First-principles data

HfSi5N8 (Pm) | PET-OMat-S (machine-learned potential) (remark: without LO-TO splitting) | highest optical phonon frequency at Γ: 1079 cm⁻¹
KBiGe2O6 (I-42m) | PBEsol | enthalpy of formation: -1.6 eV atom⁻¹
Cu2InAlTe4 (I-4) | BLYP+D3 | mh* (harmonic average over directions): 0.155 m₀
ZrTiN2 (R-3m) | PBE | mean atomic volume: 11 A^3/atom
PtNi3Ge4 (Pm), +0.75% equibiaxial strain in (100) | MACE-MPA-0 (machine-learned potential) | strain energy: 0.506 meV per atom | average in-plane normal stress (+ tensile, − compressive): 0.742 GPa
NaCrO2 (C2/m) | PBEsol | maximum spin magnetic moment on a single atom: 2.682 μ_B
Cd2HfTiO6 (R3), +1% equibiaxial strain in (0001) | PBEsol | strain energy: 2.402 meV per atom | average in-plane normal stress (+ tensile, − compressive): 3.370 GPa
Zr2PtNiSi4 (Pm) | PBE | DOS near EF (about ±0.2 eV): 0.291 states/eV per atom